{"formula": "amorphous InGaZnO4 with 6.9 OH per nm²", "case": "Ta atom (bonded to 5 Cl, and to O of the surface) of intact adsorbed TaCl5, coverage 0.86 per nm²", "xc": "r²SCAN on r²SCAN+rVV10 geometries", "remark": "one small patch, and a learned potential made the glass; the surface is metastable, as it has a lower form; at best metastable, as a reacted form is lower; a bond of the surface opens; less sure, as electrons probably drifted into a level that the hole pulls down", "Bader charge of Ta with the core hole (hole charge included) [e]": 2.34, "Bader electron gain ΔN of the adsorbate in response to core ionization (overestimates the transferred charge)": 0.41}
{"formula": "Ta single atom + V_S(top) in free-standing 1H-WS2 monolayer", "case": "adsorption geometry, approach from the underside", "xc": "r²SCAN+rVV10", "Bader partial charge of tantalum [e]": 0.96, "Hirshfeld-partitioned spin magnetization on Ta [Bohr magnetons]": 2.78, "N↑ − N↓ [Bohr magnetons]": 5, "r_min(Ta–S) [angstrom]": 2.40, "r_min(Ta–W) [angstrom]": 3.06}
{"formula": "hydroxylated α-Al2O3(0001), with 15.3 bridging OH per nm²", "case": "Ta atom (bonded to 5 F, and to O of the surface) of intact adsorbed TaF5, coverage 0.73 per nm²", "xc": "r²SCAN on r²SCAN+rVV10 geometries", "remark": "a bond of the surface opens; less sure, as electrons probably drifted into a level that the hole pulls down", "Bader charge of Ta with the core hole (hole charge included) [e]": 3.04, "Bader electron gain ΔN of the adsorbate in response to core ionization (overestimates the transferred charge)": 0.46}
{"formula": "one Ta atom on a free-standing 1H-WSe2 sheet with an O impurity on one Se site of the upper surface", "case": "adsorption geometry, approach from the underside", "xc": "r²SCAN+rVV10", "Bader partial charge of tantalum [e]": 0.57, "Hirshfeld-partitioned spin magnetization on Ta [Bohr magnetons]": 3.56, "N↑ − N↓ [Bohr magnetons]": 5, "r_min(Ta–Se) [angstrom]": 2.65}
{"formula": "nickel monoaluminide (NiAl)", "sg": "Pm-3m", "case": "Ta on the Al site", "xc": "r2SCAN", "partial charge on tantalum from Bader analysis [e]": 1.14, "atomic magnetic moment of tantalum [Bohr magnetons]": 0.0, "relaxation volume [Å3]": 7.0, "shortest tantalum-nickel distance [angstrom]": 2.50, "shortest tantalum-aluminum distance [angstrom]": 2.90}
{"formula": "bare, distorted (100) surface of cubic TaN", "case": "surface Ta atom (bonded to H and 4 N, and to Si of the adsorbate; 0.6 Å below the adsorbate-free surface's top heavy atom) beside reacted SiH3(NiPr2) (split into C6H16NSi (on N and Ta) and H (on Ta)), adsorbed at a surface density of 0.65 × 10¹⁴ per cm²", "xc": "r²SCAN on r²SCAN+rVV10 geometries", "remark": "the thin slab distorts; the surface is metastable, as it has a lower form; other products may be lower", "atoms-in-molecules (AIM) charge on Ta in the ground state [e]": 1.49, "Bader charge of Ta with the core hole (hole charge included) [e]": 0.89}
{"formula": "α-cristobalite SiO2(101) surface with 4.9 single silanol groups per nm²", "case": "Ta atom (bonded to 5 Cl, and to O of the surface) of intact adsorbed TaCl5, adsorbed at a surface density of 0.61 × 10¹⁴ per cm²", "xc": "r²SCAN on r²SCAN+rVV10 geometries", "atoms-in-molecules (AIM) charge on Ta in the ground state [e]": 2.56, "Bader charge of Ta with the core hole (hole charge included) [e]": 2.28, "Bader electron gain ΔN of the adsorbate in response to core ionization (overestimates the transferred charge)": 0.14}
{"formula": "additional tantalum atom in the amorphous TaB2 matrix", "case": "largest-void insertion with ionic relaxation, mean of the per-site values", "xc": "r2SCAN", "remark": "a learned potential made the glass", "q_Bader(Ta) at the lowest-barrier saddle point [e]": 1.14, "VB(Ta) at the TS of the lowest-Ea hop [Å3]": 13.3, "magnetic moment of Ta at the saddle point of the lowest-barrier hop [Bohr magnetons]": 0.0, "closest-atom distance from Ta at the transition state of the lowest-barrier diffusion hop [angstrom]": 2.17}
{"formula": "clean Ta(110)", "case": "surface Ta atom (bonded to H and 10 Ta; level with the adsorbate-free surface's top heavy atom; one of 2 alike) beside reacted H2O (split into OH (on Ta) and H (on Ta)), adsorbed at a surface density of 0.81 × 10¹⁴ per cm²", "xc": "r²SCAN on r²SCAN+rVV10 geometries", "remark": "other products may be lower", "atoms-in-molecules (AIM) charge on Ta in the ground state [e]": 0.07, "Bader charge of Ta with the core hole (hole charge included) [e]": -0.62}
{"formula": "gaseous pentamethoxotantalum (Ta(OMe)5)", "case": "Ta atom (bonded to 5 O), isolated-molecule calculation", "xc": "r²SCAN on r²SCAN+rVV10 geometries", "atoms-in-molecules (AIM) charge on Ta in the ground state [e]": 2.86, "Bader charge of Ta with the core hole (hole charge included) [e]": 2.72}
{"formula": "single Ta atom on freestanding 1T-PtSe2 monolayer with one Se vacancy in the top Se layer", "case": "adsorption geometry, approach from the underside", "xc": "r²SCAN+rVV10", "Bader partial charge of tantalum [e]": 1.39, "Hirshfeld-partitioned spin magnetization on Ta [Bohr magnetons]": 0.94, "N↑ − N↓ [Bohr magnetons]": 3, "r_min(Ta–Se) [angstrom]": 2.38, "r_min(Ta–Pt) [angstrom]": 2.92}
{"formula": "one Ta atom on free-standing monolayer h-BN with a single N vacancy", "case": "where it lands from below", "xc": "r²SCAN+rVV10", "Bader partial charge of tantalum [e]": 0.56, "Hirshfeld-partitioned spin magnetization on Ta [Bohr magnetons]": 0.00, "N↑ − N↓ [Bohr magnetons]": 0, "r_min(Ta–B) [angstrom]": 2.17}
{"formula": "substitutional tantalum on an titanium site in a-Ti42C17N41", "case": "unweighted average over sites", "xc": "r2SCAN", "remark": "a learned potential made the glass", "Bader partial charge of tantalum [e]": 2.18, "QTAIM atomic volume of Ta [Å3]": 11.1, "local moment on the Ta atom [Bohr magnetons]": 0.0, "d_min(Ta–X), X = any neighbouring atom [angstrom]": 2.01}
{"formula": "Cu", "sg": "Fm-3m", "case": "cleavage through a sheet of Ta on Cu sites in the (111) plane, 4.52 Ta per nm² or 1 per 4 primitive cells of the plane, neutral cell, cut between atomic planes 2.06 Å apart, with Ta in the crystal before cleaving", "xc": "r2SCAN", "partial charge on tantalum from Bader analysis [e]": 1.10, "shortest tantalum-copper distance [angstrom]": 2.527, "elongation along the sheet normal [angstrom]": 0.21}
{"formula": "m-phase HfO2(001) contacted on both sides by TaN(001)", "case": "Ta atom (bonded to 5 N at 2.29 to 2.37 Å, 1 Ta at 2.82 Å and 1 Hf at 3.16 Å; in the electrode's outer plane) in a stack", "xc": "r2SCAN", "remark": "one small model of the interface; the stack has a lower, rebuilt form", "tantalum net charge from Bader partitioning of the ground-state density [e]": 1.10}
{"formula": "tantalum trialuminide (TaAl3)", "sg": "I4/mmm", "case": "TiAl3 prototype, Pearson symbol tI8", "xc": "r2SCAN", "Bader charge of Ta (on the site beside 12 Al) [e]": -1.48, "Bader charge of Al (on the site beside 4 Ta and 8 Al) [e]": 0.59}
{"formula": "Au", "sg": "Fm-3m", "case": "Ta on Au's site at the top of the slip by 1/6[11-2] on (111)", "xc": "r2SCAN", "QTAIM charge of Ta in the site adjacent to the fault plane [e]": 1.72, "nearest-neighbor distance of Ta on the site nearest the fault plane [angstrom]": 2.8, "QTAIM charge of Ta at a site remote from the fault [e]": 1.72, "distance between Ta and its closest neighboring atom, far from the fault [angstrom]": 2.868, "relaxation volume at a bulk-like site far from the fault plane [Å3]": 0.1}
{"formula": "tungsten disilicide (WSi2)", "sg": "I4/mmm", "case": "Ta diffusion via vacancies, substitutional on the W site, paired with V_W", "xc": "r2SCAN", "remark": "a structure wasn't relaxed in its final electronic state", "q_Bader(Ta) at the transition state [e]": 0.83, "Ta magnetic moment at the saddle point [Bohr magnetons]": 0.0, "relaxation volume ΔV_rel at the transition state [Å3]": 9.9, "minimum Ta-Si distance at the transition state [angstrom]": 2.58, "minimum Ta-W distance at the transition state [angstrom]": 3.19}
{"formula": "titanium trialuminide (TiAl3)", "sg": "I4/mmm", "case": "Ta on the Al site, most favorable crystallographically distinct site", "xc": "r2SCAN", "partial charge on tantalum from Bader analysis [e]": -0.57, "atomic magnetic moment of tantalum [Bohr magnetons]": 0.0, "relaxation volume [Å3]": 3.2, "shortest tantalum-titanium distance [angstrom]": 2.77, "shortest tantalum-aluminum distance [angstrom]": 2.87}
{"formula": "additional tantalum atom in the amorphous Ti42Si8N50 matrix", "case": "largest-void insertion with ionic relaxation, mean of the per-site values", "xc": "r2SCAN", "remark": "a learned potential made the glass", "q_Bader(Ta) at the lowest-barrier saddle point [e]": 1.72, "VB(Ta) at the TS of the lowest-Ea hop [Å3]": 14.2, "magnetic moment of Ta at the saddle point of the lowest-barrier hop [Bohr magnetons]": 0.0, "closest-atom distance from Ta at the transition state of the lowest-barrier diffusion hop [angstrom]": 2.00}
{"formula": "ruthenium aluminide (RuAl)", "sg": "Pm-3m", "case": "tantalum on an aluminum site at an antiphase domain boundary lying on (112), displacement vector 1/2[11-1], after lateral displacement from the ideal structure", "xc": "r2SCAN", "QTAIM charge of Ta in the site adjacent to the fault plane [e]": 1.00, "nearest-neighbor distance of Ta on the site nearest the fault plane [angstrom]": 2.542, "QTAIM charge of Ta at a site remote from the fault [e]": 1.43, "distance between Ta and its closest neighboring atom, far from the fault [angstrom]": 2.616, "relaxation volume at a bulk-like site far from the fault plane [Å3]": 5.3}
{"formula": "additional tantalum atom in the amorphous Ta50C25N25 matrix", "case": "largest-void insertion with ionic relaxation, mean of the per-site values", "xc": "r2SCAN", "remark": "a learned potential made the glass", "Bader charge of Ta at rest [e]": 1.41, "Bader volume of Ta at its equilibrium site [Å3]": 12.8, "magnetic moment of Ta at rest [Bohr magnetons]": 0.0, "minimum interatomic distance to Ta at its resting site [angstrom]": 2.14}
{"formula": "copper dialuminide (CuAl2)", "sg": "I4/mcm", "case": "Ta diffusion via vacancies, substitutional on the Al site, paired with V_Al", "xc": "r2SCAN", "q_Bader(Ta) at the transition state [e]": 0.37, "Ta magnetic moment at the saddle point [Bohr magnetons]": 0.0, "relaxation volume ΔV_rel at the transition state [Å3]": -4.9, "minimum Ta-Cu distance at the transition state [angstrom]": 2.51, "minimum Ta-Al distance at the transition state [angstrom]": 2.78}
{"formula": "Si(100)-(2×1) with two H atoms per dimer, one at each end", "case": "Ta atom (bonded to H and 5 Cl) of intact adsorbed TaCl5, adsorbed at a surface density of 0.85 × 10¹⁴ per cm²", "xc": "r²SCAN on r²SCAN+rVV10 geometries", "atoms-in-molecules (AIM) charge on Ta in the ground state [e]": 2.48}